Calculated properties

- ScGa2N3 in Cm, monoclinic: PBE electron effective mass 0.21 electron masses